Computed values

Calculations on Ba4Ti3O10 [Fmm2] with r2SCAN yield a ρ of 5.95 g/cm3, a decomposition energy (negative if stable) of 3 meV per atom and a cohesive energy (E_coh) of 6.33 eV per atom.
Calculations on Zr7Nb [P-6m2] with r2SCAN yield a ρ of 6.66 g/cm3, a decomposition energy (negative if stable) of 91 meV per atom, a cohesive energy (E_coh) of 5.69 eV per atom and an electronic density of states at the Fermi level N(E_F) of 1.27 per eV per atom.
With r2SCAN+rVV10, we obtain for Li2TeO3 [Cmc21] a ρ of 4.05 g/cm3, a decomposition energy (negative if stable) of 76 meV per atom and a cohesive energy (E_coh) of 4.11 eV per atom.
With r2SCAN, we obtain for PdCuAl2 [Fm-3m] a ρ of 6.84 g/cm3, a cohesive energy (E_coh) of 4.36 eV per atom and an electronic density of states at the Fermi level N(E_F) of 0.197 per eV per atom.
With LDA, we obtain for Na2HgPb [F-43m] a ρ of 8.09 g/cm3 and an electronic density of states at the Fermi level N(E_F) of 0.18 per eV per atom.
Calculations on CaLaSi2H2 [Amm2] with r2SCAN yield a ρ of 3.78 g/cm3, a decomposition energy (negative if stable) of 33 meV per atom, a cohesive energy (E_coh) of 3.99 eV per atom and an electronic density of states at the Fermi level N(E_F) of 0.21 per eV per atom.
With r2SCAN, we obtain for YScSe2 [R3m] a ρ of 5.43 g/cm3, a decomposition energy (negative if stable) of 12 meV per atom, a cohesive energy (E_coh) of 5.21 eV per atom and an electronic density of states at the Fermi level N(E_F) of 0.25 per eV per atom.
Calculations on Zr2H [Pn-3m] with r2SCAN yield a ρ of 6.05 g/cm3, a decomposition energy (negative if stable) of 33 meV per atom, a cohesive energy (E_coh) of 4.86 eV per atom and an electronic density of states at the Fermi level N(E_F) of 0.78 per eV per atom.
With r2SCAN, we obtain for TlHfS2 [P63/mmc] a ρ of 7.42 g/cm3, a decomposition energy (negative if stable) of 116 meV per atom, a cohesive energy (E_coh) of 4.83 eV per atom and an electronic density of states at the Fermi level N(E_F) of 0.48 per eV per atom.
Calculations on TaVRu2 [Fm-3m] with r2SCAN yield a ρ of 12.15 g/cm3, a cohesive energy (E_coh) of 6.65 eV per atom and an electronic density of states at the Fermi level N(E_F) of 0.217 per eV per atom.
Calculations on KNaSe [P4/nmm] with r2SCAN+rVV10 yield a ρ of 2.76 g/cm3, a decomposition energy (negative if stable) of 11 meV per atom and a cohesive energy (E_coh) of 2.89 eV per atom.
Calculations on PbUO2F6 [R-3] with r2SCAN yield a ρ of 6.86 g/cm3, a decomposition energy (negative if stable) of 121 meV per atom and a cohesive energy (E_coh) of 4.67 eV per atom.
Calculations on CsClF [I4/mmm] with r2SCAN yield a ρ of 3.61 g/cm3, a decomposition energy (negative if stable) of -20 meV per atom and a cohesive energy (E_coh) of 2.96 eV per atom.
Calculations on ThBrCl [P3m1] with r2SCAN+rVV10 yield a ρ of 6.96 g/cm3 and a cohesive energy (E_coh) of 4.94 eV per atom.
Calculations on Li7B2 [P-6m2] with r2SCAN yield a ρ of 0.78 g/cm3, a decomposition energy (negative if stable) of 34 meV per atom, a cohesive energy (E_coh) of 2.68 eV per atom and an electronic density of states at the Fermi level N(E_F) of 0.34 per eV per atom.
Calculations on tetragonal Ba2YCu3O6 with r2SCAN+rVV10 yield a ρ of 6.22 g/cm3, a decomposition energy (negative if stable) of -16 meV per atom and a cohesive energy (E_coh) of 5.38 eV per atom. Experiment gives it a density of 6.19 g/cm³ (tetragonal oxygen-defect perovskite, single crystal, X-ray density from cell, single-crystal X-ray diffraction).
Calculations on Na2Pb2O3 [C2/m] with r2SCAN yield a ρ of 5.57 g/cm3, a decomposition energy (negative if stable) of 34 meV per atom and a cohesive energy (E_coh) of 3.69 eV per atom.
With r2SCAN, we obtain for LaNi2Sb2 [P4/nmm] a ρ of 8.20 g/cm3, a decomposition energy (negative if stable) of -26 meV per atom, a cohesive energy (E_coh) of 4.41 eV per atom and an electronic density of states at the Fermi level N(E_F) of 0.43 per eV per atom.
With PBEsol, we obtain for Mg2GaBi2 [P-3m1] a ρ of 6.46 g/cm3 and an electronic density of states at the Fermi level N(E_F) of 0.50 per eV per atom.
Calculations on RhCdSb [F-43m] with PBEsol yield a ρ of 9.13 g/cm3 and an electronic density of states at the Fermi level N(E_F) of 0.62 per eV per atom.
Calculations on Mg2Rh5GeB2 [P4/mbm] with r2SCAN yield a ρ of 8.62 g/cm3, a decomposition energy (negative if stable) of -102 meV per atom, a cohesive energy (E_coh) of 5.37 eV per atom and an electronic density of states at the Fermi level N(E_F) of 0.19 per eV per atom.
With r2SCAN+rVV10, we obtain for LiBePO4 [Pnn2] a ρ of 2.37 g/cm3 and a cohesive energy (E_coh) of 5.61 eV per atom.
Calculations on ScZr2Zn [P4/mmm] with r2SCAN yield a ρ of 5.90 g/cm3, a cohesive energy (E_coh) of 4.31 eV per atom and an electronic density of states at the Fermi level N(E_F) of 0.935 per eV per atom.
With r2SCAN+rVV10, we obtain for rock-salt ThSe a ρ of 9.95 g/cm3, a cohesive energy (E_coh) of 6.27 eV per atom and an electronic density of states at the Fermi level N(E_F) of 0.71 per eV per atom. Experiment gives ThSe (Fm-3m) a density of 10.2 g/cm³ (NaCl type, X-ray density, X-ray diffraction).
With r2SCAN, we obtain for RbK(BrO3)2 [R3m] a ρ of 3.61 g/cm3, a decomposition energy (negative if stable) of 142 meV per atom and a cohesive energy (E_coh) of 2.80 eV per atom.
Calculations on GePBr [P3m1] with r2SCAN+rVV10 yield a ρ of 4.02 g/cm3 and a cohesive energy (E_coh) of 3.29 eV per atom.
With PBEsol, we obtain for HgTi2Si2N5 [R-3m] a ρ of 6.01 g/cm3 and an electronic density of states at the Fermi level N(E_F) of 0.16 per eV per atom.
Calculations on PbSc2Zr2O6 [I4/mmm] with r2SCAN yield a ρ of 6.24 g/cm3, a decomposition energy (negative if stable) of 91 meV per atom, a cohesive energy (E_coh) of 6.80 eV per atom and an electronic density of states at the Fermi level N(E_F) of 0.08 per eV per atom.
With r2SCAN, we obtain for CsSrI3 [Pnma] a ρ of 3.96 g/cm3, a decomposition energy (negative if stable) of 5 meV per atom and a cohesive energy (E_coh) of 3.16 eV per atom. In the lab, CsSrI3 (Cmcm) shows a density of 4.25 g/cm³ (single crystal, Eu-doped).
Calculations on ThC3 [R-3m] with r2SCAN yield a ρ of 6.58 g/cm3 and a cohesive energy (E_coh) of 7.25 eV per atom.
Calculations on Y2RhH2 [I4/mmm] with PBEsol yield a ρ of 6.45 g/cm3 and an electronic density of states at the Fermi level N(E_F) of 0.33 per eV per atom.
With r2SCAN+rVV10, we obtain for SbOCl [P21/m] a ρ of 4.38 g/cm3, a decomposition energy (negative if stable) of 23 meV per atom and a cohesive energy (E_coh) of 3.63 eV per atom. As measured, SbOCl (P21/c) has a density of 4.36 g/cm³ (single crystal, X-ray density from cell, X-ray diffraction).